VTiO4 (I-4m2, tetragonal), under an applied pressure of 12 GPa by MACE-MPA-0 (machine-learned potential) → atomic volume 10.9 Å3/atom